{"formula": "H_i in amorphous InGaZnO4 with a low mass density of 5.24 g/cm³", "case": "168-atom sample no. 5, Fermi level at the conduction band minimum, against ½H2", "xc": "HSE", "remark": "a learned potential made the glass; not checked against measurements", "lowest defect formation energy over all sites, charge state +1 [eV]": -0.88, "formation energy E_f at the most favorable site for charge -1, with the -1 state restricted to the hydride [eV]": 0.48, "E_form at the most stable site (OH beside 2 trapped e⁻, q = -1) [eV]": -0.07}
{"formula": "interstitial H in non-crystalline In-Zn oxide of metal ratio In:Zn = 5:1", "case": "174-atom sample no. 3, Fermi level at the conduction band minimum, against ½H2", "xc": "HISS", "remark": "a learned potential made the glass; not checked against measurements; includes a lasting rearrangement of the glass", "E_form at the most stable site (OH beside 2 trapped e⁻, q = -1) [eV]": -1.12}
{"formula": "interstitial H in non-crystalline In-Zn oxide of metal ratio In:Zn = 1:2", "case": "156-atom sample no. 7, Fermi level at the conduction band minimum, against ½H2", "xc": "HSE", "remark": "a learned potential made the glass; not checked against measurements; corrected for the glass's own relaxation", "lowest defect formation energy over all sites, charge state +1 [eV]": -1.25}
{"formula": "interstitial H in non-crystalline In-Zn oxide of metal ratio In:Zn = 1:1", "case": "162-atom sample no. 7, Fermi level at the conduction band minimum, against ½H2", "xc": "DD-PBE0", "remark": "a learned potential made the glass; not checked against measurements; includes a lasting rearrangement of the glass", "E_form at the most stable site (OH beside 2 trapped e⁻, q = -1) [eV]": 0.17}
{"formula": "interstitial H in non-crystalline In-Ga oxide of metal ratio In:Ga = 1:2", "case": "180-atom sample no. 4, Fermi level at the conduction band minimum, against ½H2", "xc": "HSE06 (relaxed in HSE06)", "remark": "a learned potential made the glass; not checked against measurements; includes a lasting rearrangement of the glass", "E_form at the most stable site (OH beside 2 trapped e⁻, q = -1) [eV]": -0.05}
{"formula": "interstitial H in non-crystalline In-Ga oxide of metal ratio In:Ga = 1:5", "case": "180-atom sample no. 7, Fermi level at the conduction band minimum, against ½H2", "xc": "r²SCAN", "remark": "a learned potential made the glass; not checked against measurements; includes a lasting rearrangement of the glass", "E_form at the most stable site (OH beside 2 trapped e⁻, q = -1) [eV]": 0.39}